First-principles data

We ran WC on a Se atom occupying a Sb lattice site in In2Ga2P3Sb (space group Pm) (1 in 4) (remark: doubtful: it includes the strain energy of another functional's geometry) and found that its substitution energy is -1.32 eV.
When the (010) face of CuGe2P3 (space group Imm2) (11.3 Å film) is calculated with hybrid DFT (HSE06), the computed band gap is 0.00 eV. When bulk CuGe2P3 (phase not stated) is measured, the band gap is 0.9 eV (298 K).